Calculations on a slab model of the (0001) surface of Bi₃Mn₂ (approximately 9 Å thick) with r2SCAN meta-GGA yield a workfunction of 3.96 eV. Calculations on PtLuP(112̄0) surface (P6̄m2) (10.1 Å thick film) with DFT-LDA yield a workfunction of 4.51 eV.